La₂O₃ (0001) (hexagonal, hydroxylated, 10.0 OH/nm²), reaction O-Zr(NMe2)3* + H2O → O-Zr(NMe2)2(OH)* + HNMe2 (co-reactant's ligand exchange; following O-H* + Zr(NMe2)4 → O-Zr(NMe2)3* + HNMe2; the grafted Zr is bonded to one O and two OH of the surface), 1.20 nm² surface cell | rev-vdW-DF2//r2SCAN+rVV10 (remark: r2SCAN+rVV10 missed its lab check on barriers; a higher saddle may lie on the way; the saddle covers only a later part of the step) | barrier height with respect to the start of the path 0.58 eV | saddle-point energy relative to the separated reactants -0.73 eV | effective energy barrier including the desorption step (largest climb from any state to any later state) 0.65 eV
cleavage of the Si–O bond by HF in water for the Si(OH)₃-OSi(OH)₃ cluster model of SiO₂, extra explicit waters: 4, etchant: 1 M, mechanism: associative | LC-ωPBE-D3(BJ)/SMD//B3LYP-D4 (remark: this method missed its lab check; the change with temperature is unreliable) | log10 of the pseudo-first-order Eyring rate constant per bond in s⁻¹ at 80 °C and 1 mol/L etchant 2.0
aluminum arsenide (AlAs) (F4̄3m, No. 216), under [221] uniaxial tensile stress | r²SCAN | ΔV/V0 at 1% tensile strain 0.6 % | ΔV/V0 at 2.5% tensile strain 1.4 % | ΔV/V0 at 5% tensile strain 2.8 % | ΔV/V0 at 7.5% tensile strain 4.2 % | ΔV/V0 at 10% tensile strain 5.6 % | ΔV/V0 at 12.5% tensile strain 6.9 %
bare AlN(101̄0) surface, ordered monolayer of the sulfonic acid C8H18O3S (R-SO3H → RSO3* + H*, R = octyl, H* on a surface anion), 4.32 molecules/nm², 2 per cell | r2SCAN+rVV10 on rev-vdW-DF2 geometries (remark: this kind of calculation missed its lab check; such changes were mostly too negative) | work function change upon coating (vacuum level shift, no band bending) -0.59 eV